Q: What does DFT (r2SCAN) give for spinel Zr3N4?
A: The net moment is 0.00 μB/atom.

Q: What does hybrid DFT (HSE06) give for Na2ZrS3 (space group C2/m, no. 12)?
A: The net moment is 0.00 μB/atom.

Q: What does DFT (r2SCAN) give for MgGaAsPo (space group R3m)?
A: The shear modulus is 22 GPa and the Young's modulus is 56 GPa.

Task: estimate the DFT (r2SCAN) result for the Sc2O3(10-14) surface (space group R-3c, no. 167).
Answer: surface energy 1.66 J/m2